Calculated properties

the reaction CCHCHCHC* → CHCHC* + CHC* on Ru(10-11) by optB88-vdW//rev-vdW-DF2 (remark: the same calculation in rev-vdW-DF2 missed its lab check) -> transition-state energy relative to the adsorbed reactant 1.15 eV
wurtzite GaN in P63mc, interstitial Ta by r2SCAN with HSE06 band edges (remark: a lower state may be missing; an unsure finite-size correction; the guest may have taken a host atom's site) -> zero-phonon line for hole capture in charge state +2 2.32 eV, lattice relaxation energy for hole capture by the +2 charge state 0.59 eV, average phonon energy ⟨ħω⟩ for hole trapping at a defect of charge +2 72 meV, lower bound on the Huang–Rhys factor S for hole capture in charge state +2 8.2, classical hole capture barrier from the configuration coordinate diagram (initial charge +2) 1.26 eV, full width at half maximum of the emission band at 300 K for hole capture at charge +2 0.52 eV
an O vacancy near the interface of amorphous HfO2 on amorphous InGaZn4O7, 5.4 Å into the amorphous HfO2 from interface 1, at a site bonded to 3 Hf by HISS (remark: one site in one model; one charge is only metastable; the defect moves or rebonds away from this site; not converged with the cell's size; a lower structure may be missing; the same calculation in HSE06 missed its lab check) -> Fermi level above the amorphous InGaZn4O7 VBM at which charge states +2 and +1 have equal formation energy 6.32 eV, Fermi level above the amorphous InGaZn4O7 VBM at which charge states +2 and 0 have equal formation energy 5.20 eV
polar orthorhombic Hf0.5Zr0.5O2 (space group Pca2_1) with 3.12% of the cations replaced by Gd and 1.56% of the anions replaced by F, stress-free, one quasi-random Zr16Hf15GdO63F cell, lowest unconstrained path found for polarization reversal in 32 formula units by r2SCAN+rVV10 (remark: not checked against measurements) -> ferroelectric switching energy barrier 54.7 meV per formula unit
the reaction Ti(NH)Cl4* → TiCl4* + NH* on N/Ti-terminated TiN(100) by harmonic transition-state theory on rev-vdW-DF2 (remark: this method missed its lab check on barriers; the barrier may be too low, as DFT didn't follow the whole path) -> log10 of the forward rate coefficient in s⁻¹ at 200 °C -8.4, log10 of the forward rate coefficient in s⁻¹ at 300 °C -4.7, log10 of the forward rate coefficient in s⁻¹ at 400 °C -2.2, log10 of the reverse rate constant in s⁻¹ at 300 °C, per site at unit coverages -2.0
gas-phase reaction CH3N(CH3)CH2CH2NCH2 → HN(CH3)2 + CH2CHNCH2 by rev-vdW-DF2//PBE0-D3(BJ) (remark: not checked against measurements) -> ΔHr(T = 298 K) 59.0 kJ/mol
Ba2N (barium nitride) in R-3m by RPBE + Boltzmann transport with electron-phonon scattering (remark: the same calculation in r2SCAN missed its lab check on Hall coefficients for a constant mean free path; without dispersion, so weakly bound layers or chains may lie too far apart; so anisotropic that a polycrystal's value can lie far from the mean) -> weak-field ordinary Hall coefficient at 295 K with the magnetic field along the a axis -40.5 ×10⁻¹⁰ m³/C, initial slope dρ_H/dB of the ordinary Hall resistivity at 295 K for B ∥ c (negative if electron-like) -13.1 ×10⁻¹⁰ m³/C, directionally averaged low-field Hall coefficient R0 at T = 295 K -31.4 ×10⁻¹⁰ m³/C, lattice-scattering-limited Hall mobility at 295 K based on averages over directions 40 cm² V⁻¹ s⁻¹
cubic diamond (C), Au_C defect, charge -1, 2 unpaired electrons by HSE06 (partly with r2SCAN force constants) + T-matrix (remark: not checked against measurements; leaves out scattering by the defect's spin or reorientation; rough, as its spin state depends on the k-points) -> resonant frequency of phonon–defect scattering 3.2 THz
reaction MoBr* → Mo* + Br* on Si-terminated tetragonal MoSi2(112) precovered with 7.3 Si per nm², 1.24 nm² cell by harmonic transition-state theory on optB88-vdW//rev-vdW-DF2 (remark: the same calculation in rev-vdW-DF2 missed its lab check on clean surfaces' barriers; the search may have missed a lower arrangement of the layer; only an estimate, as no saddle converged) -> log10 of the forward rate coefficient in s⁻¹ at 200 °C 8.0, log10 of the forward rate coefficient in s⁻¹ at 300 °C 8.7, log10 of the forward rate coefficient in s⁻¹ at 400 °C 9.3
clean (-111)-oriented monoclinic HfO2 surface, B atom (bonded to 3 Cl, and to O of the surface) of intact adsorbed BCl3, coverage 0.76 per nm² by HSE06 ΔSCF on r2SCAN+rVV10 geometries (remark: its lab check passed, but had no case like this) -> B 1s BE (vs. E_vac of the adsorbate-free surface, one-point calibration to experiment) 197.87 eV
C2H2(ads) on Rh(211) by detailed balance with unit sticking on optB88-vdW//rev-vdW-DF2 (remark: the same calculation in rev-vdW-DF2 missed its lab check on binding energies) -> base-10 logarithm of the desorption rate constant in s⁻¹ at 200 °C -14.2, base-10 logarithm of the desorption rate constant in s⁻¹ at 300 °C -8.7, base-10 logarithm of the desorption rate constant in s⁻¹ at 400 °C -4.9
Al3Nb in I4/mmm, randomly placed Nb vacancies, D022 structure, 12.0 per 100 lattice sites, or 48% of the Nb sites by PBEsol (remark: a cell changed shape, which a film might not allow) -> typical nearest-neighbour Nb–Nb separation 3.74 Å, typical interatomic distance from niobium to the closest aluminum atom 2.69 Å, typical nearest-neighbour Al–Al separation 2.68 Å
TiGeSb in P4/nmm, r2SCAN structure by PBEsol + Boltzmann transport with a constant mean free path (remark: not checked against measurements) -> three-axis average of the transverse orbital MR at a field-mean free path product of 100 T nm 1.1 %, three-axis average of the transverse orbital MR at a field-mean free path product of 1000 T nm 38 %, orbital LMR at B × MFP = 100 T nm (mean of three axes) 0.51 %, orbital LMR at B × MFP = 1000 T nm (mean of three axes) 14 %
OsAl in Pm-3m, interstitial N, under 1 bar of N2, if no compound forms by r2SCAN (remark: not checked against measurements) -> log10 of the nitrogen solubility (atoms per host atom) at 100 °C -18.4, log10 of the nitrogen solubility (atoms per host atom) at 400 °C -12.2, log10 of the nitrogen solubility (atoms per host atom) at 800 °C -9.2
quartz (SiO2) in P3221, (N_O–F_i) defect complex, charge -1, spin 1/2, about C1 symmetry, nucleus: Si with 3 O at 1.66 to 1.72 Å, 1 F at 1.72 Å and 1 N at 1.73 Å, 1.73 Å from the atom with the most spin by DD-PBE0 on HSE06 geometries -> net spin within the atom's Voronoi cell -0.009 electrons
tetragonal BaTiO3 in P4mm, interstitial N by G0W0 from r2SCAN + r2SCAN relaxation energies (remark: the perfect host is probably unstable at 0 K; a lower state may be missing; the host's gap is unsure; not converged with the cell's size; not checked against measurements) -> (3+/2+) defect level above the top of the valence band 0.88 eV, (0/-) defect level above the top of the valence band 2.26 eV